Computed values

tetragonal Ru2Si3 in P-4c2 by r²SCAN → density 6.93 g/cm³, energy above competing phases 27 meV/atom, cohesive energy 5.91 eV/atom [lab value: density 6.96 g/cm³ (tetragonal, 300 K)]
orthorhombic Ir₃RuCsAs₄ in Pma2, (1 0 0)-oriented surface by r²SCAN → surface energy 0.18 J/m²
cubic Cd₃MgS₄ in Pm3̄m by DD-RSH-CAM with spin-orbit coupling → calculated band gap 1.66 eV
monoclinic MgCaSi₂N₄ in Pc by HSE → calculated least direct gap 4.82 eV
tetragonal FeCr₁₂Si₂₆ in I4/m by r²SCAN → shear modulus 177 GPa, Young's modulus 414 GPa
hexagonal Pd₅Sr in P6/mmm by r²SCAN → energy of formation -0.38 eV per atom
hexagonal Al₇Cd₃B₁₂ in P6̄m2 by r²SCAN → states at Fermi level 0.157 per eV per atom
Mg14Cd10Zn3Se26 in R3m by r²SCAN → energy of formation -1.08 eV per atom
rhombohedral AlNi₄Ge₃ in R3 by a learned potential, on a structure that the potential relaxed and DFT didn't → volume by a learned potential, on a structure that it relaxed and DFT didn't 12.40 Å³ per atom, formation energy by a learned potential, on a structure that it relaxed and DFT didn't -0.333 eV per atom, energy above rivals by a learned potential, on a structure that it relaxed and DFT didn't 80 meV per atom
monoclinic Ir₂₃Nd₄La₆ in C2/m by r²SCAN → Young's modulus 175 GPa
tetragonal Al₂TaSc in I4/mmm, (1 0 1)-oriented surface by r²SCAN → work function 3.20 eV
tetragonal Pd₂K₂Se in I4/mmm by r²SCAN → net moment 0.00 μB per atom